First-principles data

* polar orthorhombic (Pca2_1) HfO2, Sn on 3.12% of cation sites, uncompensated O vacancies on 3.12% of O sites, no applied stress, one SQS realization with cell contents Hf31SnO62: r2SCAN+rVV10 (remark: not checked against measurements) average clamped static dielectric constant 21.6, mean electronic dielectric constant 5.01, long-axis (a) static dielectric constant, strain-clamped 19.4, constant-strain static dielectric constant, b-axis component 22.6, ε33^S (static, polar axis c) 22.8
* anatase TiO2:Be,Sb (1 Be and 2 Sb at Ti sites, 8-formula-unit cell), stress-free P1 cell, most stable atomic arrangement found, axes from the ideal anatase lattice (a ≤ b), evaluated for a single domain at 0 K with strain clamped: LDA (remark: the same calculation in r2SCAN+rVV10 missed its lab check) ⟨εs⟩ 24.0, a-axis static dielectric constant 21.8, static dielectric constant along b 34.5, static permittivity parallel to the c axis 15.7
* Ca-substituted perovskite SrTiO3 (4 Ca on Sr sites per 8 formula units), one quasi-random cell, (110) film clamped to the lattice of SrRuO3, space group Pm, pseudocubic axes a ≤ b, single domain at 0 K and fixed strain: LDA (remark: the same calculation in r2SCAN+rVV10 missed its lab check; the perovskite cell's tilts and polarity may come from its cation order; a very soft mode makes the permittivity uncertain normal to the film; functionals give different space groups; for one orientation of the dopants; the cell is polar, so this may be a frozen ferroelectric's response; omits the quantum motion that keeps real SrTiO3 non-polar) ⟨εs⟩ 231, static relative permittivity along the film normal 134, a-axis static dielectric constant 211, static dielectric constant along b 45.1, static permittivity parallel to the c axis 436
* tetragonal P42/nmc ZrO2 with Ce substituting 3.12% of the cations, no applied stress, one SQS realization with cell contents Zr31CeO64: LDA (remark: the same calculation in r2SCAN+rVV10 missed its lab check) average clamped static dielectric constant 39.7, lowest principal clamped static permittivity ε^S 20.9, middle principal static relative permittivity at fixed strain 48.8, highest principal component of the static clamped-strain permittivity 49.4
* monoclinic ZrO2 (P21/c), lattice-matched to the polar phase's (101) plane under -3% biaxial strain, in its own preferred orientation by energy: PBEsol (remark: not checked against measurements; the monoclinic phase is strongly distorted) average clamped static dielectric constant 25.0, static permittivity normal to the film (at fixed strain, with its long axis at about 45° to the film's normal, its twofold axis in the film's plane and the normal within its acute angle) 22.7, mean electronic dielectric constant 5.31, lowest principal clamped static permittivity ε^S 18.4, middle principal static relative permittivity at fixed strain 22.7, highest principal component of the static clamped-strain permittivity 33.8
* Pca2₁ HfO2 with 3.12% Ce on the cation sites, no applied stress, one SQS realization with cell contents Hf31CeO64: r2SCAN average clamped static dielectric constant 22.2, long-axis (a) static dielectric constant, strain-clamped 19.7, constant-strain static dielectric constant, b-axis component 24.3, ε33^S (static, polar axis c) 22.8
* monoclinic P21/c HfO2 with 3.12% cation-site Ba doping and 1.56% of O sites vacant for charge compensation, εxx = εyy = -1% referred to the polar phase's (001) plane, this phase's own lowest-energy orientation, one SQS realization, Hf31BaO63: r2SCAN (remark: not checked against measurements) average clamped static dielectric constant 17.5, out-of-plane static permittivity at fixed strain, long axis along the film normal and twofold axis in plane 15.3, mean electronic dielectric constant 4.57, lowest principal clamped static permittivity ε^S 14.7, middle principal static relative permittivity at fixed strain 18.9, highest principal component of the static clamped-strain permittivity 19.0
* Sc-doped monoclinic HfO2 (P21/c) with 6.25% of cation sites doped, charge-compensating O vacancies on 1.56% of O sites and uncompensated O vacancies on a further 1.56%, no applied stress, one SQS realization with cell contents Hf30Sc2O62: r2SCAN (remark: not checked against measurements) average clamped static dielectric constant 17.6, mean electronic dielectric constant 4.69, lowest principal clamped static permittivity ε^S 14.8, middle principal static relative permittivity at fixed strain 18.2, highest principal component of the static clamped-strain permittivity 19.7
* monoclinic (P21/c) ZrO2 with Al on 3.12% of the cation sites, Sc on 3.12% of the cation sites and compensating vacancies on 1.56% of the O sites, stress-free, one quasi-random Zr30AlScO63 cell: HSE06 average clamped static dielectric constant 19.2, lowest principal clamped static permittivity ε^S 16.6, middle principal static relative permittivity at fixed strain 20.0, highest principal component of the static clamped-strain permittivity 20.9
* perovskite compound CaHfO3, single-domain (111) film, -2% epitaxial strain, P21/c phase, pseudocubic setting a ≤ b ≤ c, T = 0 K, fixed strain: PBEsol (remark: not checked against measurements) ⟨εs⟩ 27.7, static relative permittivity along the film normal 31.4, a-axis static dielectric constant 34.5, static dielectric constant along b 24.3, static permittivity parallel to the c axis 24.3
* tetragonal (P42/nmc) ZrO2 with Zn on 3.12% of the cation sites and W on 3.12% of the cation sites, stress-free, one quasi-random Zr30ZnWO64 cell: r2SCAN (remark: the same calculation in r2SCAN+rVV10 missed its lab check) average clamped static dielectric constant 58.1, lowest principal clamped static permittivity ε^S 19.0, middle principal static relative permittivity at fixed strain 74.6, highest principal component of the static clamped-strain permittivity 80.8
* perovskite compound CaTiO3, (110) film clamped to the lattice of SrRuO3, space group Pna21, pseudocubic axes a ≤ b, single domain at 0 K and fixed strain: LDA (remark: the same calculation in r2SCAN+rVV10 missed its lab check; the cell is polar, so this may be a frozen ferroelectric's response; r2SCAN+rVV10 overestimates undoped CaTiO3's permittivity) ⟨εs⟩ 119, static relative permittivity along the film normal 139, a-axis static dielectric constant 143, static dielectric constant along b 143, static permittivity parallel to the c axis 71.4
* anatase TiO2:Be,W (1 Be and 1 W at Ti sites, 8-formula-unit cell), stress-free P1 cell, most stable atomic arrangement found, axes from the ideal anatase lattice (a ≤ b), evaluated for a single domain at 0 K with strain clamped: r2SCAN+rVV10 with PBEsol's Born charges and ε∞ (remark: this method missed its lab check; the cell is polar, so this may be a frozen ferroelectric's response) ⟨εs⟩ 36.0, a-axis static dielectric constant 43.7, static dielectric constant along b 41.0, static permittivity parallel to the c axis 23.2
* monoclinic P21/c Hf0.5Zr0.5O2 with 3.12% cation-site Ca doping and 1.56% of O sites vacant for charge compensation, εxx = εyy = +2% referred to the polar phase's (111) plane, this phase's own lowest-energy orientation, one SQS realization, Zr16Hf15CaO63: LDA (remark: not checked against measurements) average clamped static dielectric constant 19.3, ε⊥ at constant strain (long axis ≈55°, twofold axis ≈55° to the film normal, normal within the obtuse monoclinic angle) 20.1, mean electronic dielectric constant 5.24, lowest principal clamped static permittivity ε^S 16.4, middle principal static relative permittivity at fixed strain 20.4, highest principal component of the static clamped-strain permittivity 21.1
* lanthanum- and gadolinium-doped Pca2_1 HfO2 with the two dopants on 3.12% and 3.12% of the cation sites respectively and 1.56% of the O sites vacant for charge compensation, no applied stress, one SQS realization with cell contents Hf30LaGdO63: r2SCAN average clamped static dielectric constant 22.2, long-axis (a) static dielectric constant, strain-clamped 20.0, constant-strain static dielectric constant, b-axis component 23.4, ε33^S (static, polar axis c) 23.3
* periodic (110) heterostructure of rutile-structured TiO2 and SiO2, 1 and 1 cation planes in turn, stress-free, space group Pmm2, the ideal rutile cell's axes a ≤ b, single domain at 0 K and fixed strain: r2SCAN+rVV10 with PBEsol's Born charges and ε∞ (remark: this method missed its lab check; the cell is polar, so this may be a frozen ferroelectric's response; undoped rutile TiO2 comes out much too soft) ⟨εs⟩ 40.4, ε⊥(ω = 0) normal to the layers 24.9, a-axis static dielectric constant 35.3, static dielectric constant along b 35.3, static permittivity parallel to the c axis 50.6
* monoclinic P21/c ZrO2 with 12.5% cation-site Ga doping and 3.12% of O sites vacant for charge compensation, εxx = εyy = -2% referred to the polar phase's (001) plane, this phase's own lowest-energy orientation, one SQS realization, Zr28Ga4O62: r2SCAN+rVV10 (remark: not checked against measurements) average clamped static dielectric constant 19.1, out-of-plane static permittivity at fixed strain, long axis along the film normal and twofold axis in plane 17.0, mean electronic dielectric constant 4.81, lowest principal clamped static permittivity ε^S 16.7, middle principal static relative permittivity at fixed strain 19.6, highest principal component of the static clamped-strain permittivity 20.9
* rutile TiO2 with 2 Al for Ti and 1 O vacancy in 8 formula units, lowest arrangement found, (110) film clamped to the lattice of IrO2, space group Cm, the ideal rutile cell's axes a ≤ b, single domain at 0 K and fixed strain: LDA (remark: the same calculation in r2SCAN+rVV10 missed its lab check; the cell is polar, so this may be a frozen ferroelectric's response; undoped rutile TiO2 comes out much too soft) ⟨εs⟩ 38.1, static relative permittivity along the film normal 32.5, a-axis static dielectric constant 37.9, static dielectric constant along b 37.9, static permittivity parallel to the c axis 38.7
* lanthanum- and germanium-doped Pca2_1 Hf0.5Zr0.5O2 with the two dopants on 6.25% and 3.12% of the cation sites respectively and 1.56% of the O sites vacant for charge compensation, no applied stress, one SQS realization with cell contents Zr15Hf14La2GeO63: r2SCAN+rVV10 average clamped static dielectric constant 24.0, long-axis (a) static dielectric constant, strain-clamped 20.3, constant-strain static dielectric constant, b-axis component 25.9, ε33^S (static, polar axis c) 25.9
* rock-salt MgO with 2 Be for Mg in 16 formula units, one quasi-random cell, (001) film at +2% biaxial strain, space group P1, pseudocubic axes a ≤ b, single domain at 0 K and fixed strain: PBEsol (remark: the same calculation in r2SCAN+rVV10 missed its lab check; r2SCAN+rVV10 misses the rise in permittivity seen in real (Be,Mg)O films) ⟨εs⟩ 11.2, static relative permittivity along the film normal 8.85, a-axis static dielectric constant 12.0, static dielectric constant along b 12.7, static permittivity parallel to the c axis 8.85
* Y-doped anatase TiO2 with 4 Y substituting for Ti and 2 oxygen vacancies per 8 formula units, most stable configuration found, cell and ions fully relaxed, C2/c symmetry, ideal anatase axes (a ≤ b), single-domain response at fixed strain, T = 0 K: PBEsol (remark: the same calculation in r2SCAN+rVV10 missed its lab check; the anatase cell is probably only metastable; the anatase cell is partly reconstructed) ⟨εs⟩ 15.4, a-axis static dielectric constant 11.2, static dielectric constant along b 19.0, static permittivity parallel to the c axis 16.1
* Ruddlesden-Popper-type Sr3Ti2O7, (001) film clamped to the lattice of SrVO3, space group Ccce, the ideal Ruddlesden-Popper cell's axes a ≤ b, single domain at 0 K and fixed strain: PBEsol (remark: the same calculation in r2SCAN+rVV10 missed its lab check) ⟨εs⟩ 63.1, static relative permittivity along the film normal 35.8, a-axis static dielectric constant 76.7, static dielectric constant along b 76.7, static permittivity parallel to the c axis 35.8
* monoclinic (P21/c) Hf0.5Zr0.5O2 with Y on 6.25% of the cation sites and compensating vacancies on 1.56% of the O sites, clamped to the polar phase's (001) plane at 0% biaxial strain, in its own lowest orientation, one quasi-random Hf15Zr15Y2O63 cell: LDA (remark: not checked against measurements) average clamped static dielectric constant 17.9, out-of-plane static permittivity at fixed strain, long axis along the film normal and twofold axis in plane 15.3, mean electronic dielectric constant 5.06, lowest principal clamped static permittivity ε^S 15.1, middle principal static relative permittivity at fixed strain 19.0, highest principal component of the static clamped-strain permittivity 19.8
* polar orthorhombic (Pca21) Hf0.5Zr0.5O2 with Ca on 6.25% of the cation sites and compensating vacancies on 3.12% of the O sites, (001) film at 0% biaxial strain, one quasi-random Hf15Zr15Ca2O62 cell: r2SCAN (remark: not checked against measurements) average clamped static dielectric constant 23.4, out-of-plane static relative permittivity of the film, strain-clamped 25.7, mean electronic dielectric constant 4.73, long-axis (a) static dielectric constant, strain-clamped 20.5, constant-strain static dielectric constant, b-axis component 24.1, ε33^S (static, polar axis c) 25.7